compound & space group & case & functional & remark & result \\
\hline
HRhS2 & Pmn21 & -2% biaxial strain in the (010) plane & BEEF-vdW & - & E_strain 6.913 meV atom⁻¹; average in-plane stress (σxx + σyy)/2 (tensile > 0) -3.172 GPa \\
trigonal Ga4Al4TeSe7 & P3m1, trigonal & uniaxial strain ε = +2% along [11-20] & r2SCAN+D3(BJ)-ATM & - & E_strain 2.743 meV atom⁻¹; uniaxial normal stress (compression negative) 1.692 GPa \\
HfS2 & R-3m & -1% uniaxial strain along [0001] & rev-vdW-DF2 & - & E_strain 0.356 meV atom⁻¹; uniaxial normal stress (compression negative) -0.369 GPa \\
tetragonal ordered BeS0.5Se0.5 & P-4m2, tetragonal & biaxially strained by -1% in the (100) plane & r2SCAN & - & E_strain 2.130 meV atom⁻¹; average in-plane stress (σxx + σyy)/2 (tensile > 0) -2.089 GPa \\
tetragonal ordered AlAs0.8Sb0.2 & I-4m2, tetragonal & uniaxial strain ε = -1% along [001] & PBEsol & - & E_strain 0.497 meV atom⁻¹; uniaxial normal stress (compression negative) -0.636 GPa \\
rhombohedral YCd2SbO6 & R3, rhombohedral & [0001], [11-20] shear strain component = +1.5% & MACE-MPA-0 (machine-learned potential) & - & E_strain 0.596 meV atom⁻¹; shear stress τ 0.934 GPa \\
hexagonal YPdP & P63/mmc, hexagonal & biaxially strained by +3% in the (0001) plane & vdW-DF2 & - & E_strain 22.32 meV atom⁻¹; average in-plane stress (σxx + σyy)/2 (tensile > 0) 5.934 GPa \\
orthorhombic Cs2Pd2PtSe4 & Fmmm, orthorhombic & biaxially strained by +0.75% in the (010) plane & r2SCAN & - & E_strain 0.308 meV atom⁻¹; average in-plane stress (σxx + σyy)/2 (tensile > 0) 0.217 GPa \\
monoclinic CuNbO3 & C2/m, monoclinic & biaxially strained by -3% in the (100) plane & PBEsol & - & E_strain 6.099 meV atom⁻¹; average in-plane stress (σxx + σyy)/2 (tensile > 0) -2.387 GPa \\
rhombohedral Sc2PbSnO6 & R3, rhombohedral & biaxially strained by +3% in the (0001) plane & SG4 & - & E_strain 20.00 meV atom⁻¹; average in-plane stress (σxx + σyy)/2 (tensile > 0) 8.358 GPa \\
rhombohedral Cd2Hg2ZnSe5 & R3m, rhombohedral & biaxially strained by +2.4% in the (10-10) plane & LDA & - & E_strain 6.560 meV atom⁻¹; average in-plane stress (σxx + σyy)/2 (tensile > 0) 1.661 GPa \\
tetragonal ordered Mg0.4Zn0.6Te & I-4m2, tetragonal & uniaxial strain ε = +0.75% along [110] & PBEsol & - & E_strain 0.161 meV atom⁻¹; uniaxial normal stress (compression negative) 0.232 GPa \\
monoclinic Sc3BiSeTe5 & Cm, monoclinic & biaxially strained by -2% in the (100) plane & vdW-DF2 & - & E_strain 6.567 meV atom⁻¹; average in-plane stress (σxx + σyy)/2 (tensile > 0) -1.536 GPa \\
tetragonal KNbO3 & - & uniaxial strain ε = -1.5% along [001] & PBEsol & - & E_strain 1.326 meV atom⁻¹; uniaxial normal stress (compression negative) -2.370 GPa \\
Al2SbAs & P4/mmm & +2.4% uniaxial strain along [110], other dimensions held & HSE06 & doubtful & E_strain 5.870 meV atom⁻¹ \\
Nb3In & Pm-3n & -0.5% biaxial strain in the (110) plane & PET-OMAD-S (machine-learned potential) & - & E_strain 0.291 meV atom⁻¹; average in-plane stress (σxx + σyy)/2 (tensile > 0) -0.551 GPa \\
zincblende MgTe & - & biaxially strained by -3% in the (111) plane & PET-OMAD-S (machine-learned potential) & - & E_strain 10.80 meV atom⁻¹; average in-plane stress (σxx + σyy)/2 (tensile > 0) -1.851 GPa \\
rhombohedral Mn & R-3m, rhombohedral & biaxially strained by -2% in the (0001) plane & MEAM (force field) & - & E_strain 7.639 meV atom⁻¹; average in-plane stress (σxx + σyy)/2 (tensile > 0) -5.087 GPa \\
hexagonal SrHgSi & P63/mmc, hexagonal & +2.4% [0001] uniaxial strain, lateral dimensions fixed & LDA & - & E_strain 3.253 meV atom⁻¹; uniaxial normal stress (compression negative) 1.792 GPa \\
tetragonal BeGaAlTe4 & I-4, tetragonal & biaxially strained by +0.8% in the (001) plane & PBEsol & - & E_strain 0.587 meV atom⁻¹; average in-plane stress (σxx + σyy)/2 (tensile > 0) 0.511 GPa \\
monoclinic Ba2BiNbO6 & C2/m, monoclinic & +1.6% [001] uniaxial strain, lateral dimensions fixed & PBEsol & - & E_strain 2.828 meV atom⁻¹; uniaxial normal stress (compression negative) 3.600 GPa \\
trigonal SrZnCdF6 & P312, trigonal & (0001) biaxial strain, ε∥ = +2%, ε⊥ = 0 & PBEsol & - & E_strain 6.111 meV atom⁻¹; average in-plane stress (σxx + σyy)/2 (tensile > 0) 3.078 GPa \\
trigonal InAl5As3Sb3 & P3m1, trigonal & biaxially strained by -0.5% in the (11-20) plane & PET-OMAD-S (machine-learned potential) & - & E_strain 0.466 meV atom⁻¹; average in-plane stress (σxx + σyy)/2 (tensile > 0) -0.560 GPa \\
Ag3PS4 & P-43m & +0.5% biaxial strain in the (111) plane & r2SCAN & - & E_strain 0.235 meV atom⁻¹; average in-plane stress (σxx + σyy)/2 (tensile > 0) 0.347 GPa \\
rhombohedral Mg2Co3Ga & R-3m, rhombohedral & (0001) biaxial strain, ε∥ = +2%, ε⊥ = 0 & HSE06 & doubtful & E_strain 8.662 meV atom⁻¹; average in-plane stress (σxx + σyy)/2 (tensile > 0) 4.328 GPa \\
orthorhombic ScSbO4 & Cmmm, orthorhombic & (010) biaxial strain, ε∥ = -3%, ε⊥ = 0 & MACE-MPA-0 (machine-learned potential) & - & E_strain 40.26 meV atom⁻¹; average in-plane stress (σxx + σyy)/2 (tensile > 0) -19.12 GPa \\
tetragonal YSi2 & - & uniaxial strain ε = -3% along [100] & HISS & doubtful & E_strain 7.084 meV atom⁻¹ \\
rhombohedral B4N2PAs & R3m, rhombohedral & +2.4% [11-20] uniaxial strain, lateral dimensions fixed & GFN1-xTB (tight binding) & - & E_strain 6.387 meV atom⁻¹; uniaxial normal stress (compression negative) 8.867 GPa \\
rhombohedral La4Ti3O12 & R-3, rhombohedral & biaxially strained by +2.4% in the (11-20) plane & r2SCAN & - & E_strain 12.21 meV atom⁻¹; average in-plane stress (σxx + σyy)/2 (tensile > 0) 6.298 GPa \\
tetragonal CaSnTe2 & P4/mmm, tetragonal & biaxially strained by -3% in the (001) plane & SOGGA11 & - & E_strain 27.56 meV atom⁻¹; average in-plane stress (σxx + σyy)/2 (tensile > 0) -4.815 GPa \\
trigonal SiC & P3m1, trigonal & uniaxial strain ε = +1.5% along [11-20] & PBEsol & - & E_strain 3.275 meV atom⁻¹; uniaxial normal stress (compression negative) 6.702 GPa \\
Ba3PtO4 & I4/mmm & +1% biaxial strain in the (001) plane & BEEF-vdW & - & E_strain 2.904 meV atom⁻¹; average in-plane stress (σxx + σyy)/2 (tensile > 0) 2.607 GPa \\